DFT (PBEsol) gives a cadmium-on-gold substitution in Lu₂Au₂In (space group No. 127) (1 out of 12) a substitution energy of 1.23 eV.
hybrid DFT (HSE06) predicts that neutral antisite zinc on the indium sublattice (site 2 of 2) in InZnBr₃ (space group No. 1) (30 atoms per supercell, pure elements as reference) (remark: doubtful: it includes the strain energy of another functional's geometry) has a formation energy of 1.32 eV.
DFT (r2SCAN) gives the HoPO₄(110) surface (space group No. 141) (4.9 Å thick film) (remark: doubtful: it includes the strain energy of another functional's geometry) a surface energy of 0.49 J/m².
AM05 gives the (100) surface of LaRhPdSi2 (space group I-4m2) (4.1 Å film) (remark: doubtful: it includes the strain energy of another functional's geometry) a surface energy of 1.61 J/m².